Simulation summary

formula, space group, system, functional, strain energy per atom [meV atom⁻¹], direction-averaged in-plane stress σip (positive for tension) [GPa]
marcasite FeS2, Pnnm, -1% biaxial strain in the (001) plane, PBE, 3.136, -3.577